Relaxed structures from a DFT study of the gas-phase ligand exchange MoH2Cl3 + AlH3 → MoH3Cl2 + AlH2Cl

They can include metastable forms and fragments. Learned potentials proposed many of the starting structures.

A free molecule (2 Cl, 3 H and 1 Mo atoms, doublet), relaxed in ωB97X-D3(BJ):
6
pbc="F F F"
Mo -0.037 0.163 -0.092
Cl 1.346 0.853 -1.686
Cl -1.845 1.331 0.455
H 0.285 -1.248 0.704
H 0.882 0.168 1.276
H -0.631 -1.267 -0.658

The products' complex (1 Al, 3 Cl, 5 H and 1 Mo atoms, doublet), relaxed in ωB97X-V:
10
pbc="F F F"
Mo -0.276 -0.709 0.95
Cl 0.795 3.154 -0.825
Cl 1.993 0.108 0.595
Cl -0.76 -2.093 2.649
H -1.496 -1.062 -0.075
H -1.616 0.241 1.094
Al 0.846 1.075 -1.111
H -0.583 0.481 -0.379
H 1.204 0.429 -2.491
H -0.108 -1.624 -0.407

The reactants' complex (1 Al, 3 Cl, 5 H and 1 Mo atoms, doublet), relaxed in ωB97X-D3(BJ):
10
pbc="F F F"
Mo 0.468 0.124 1.008
Cl 2.456 -0.928 1.096
Cl 0.211 2.342 0.618
Cl -0.331 -0.159 3.087
H 0.914 0.192 -0.775
H 0.079 -1.312 0.292
Al -0.639 -0.042 -1.461
H -1.179 1.276 -2.13
H -0.877 -1.494 -2.026
H -1.102 0.002 0.293
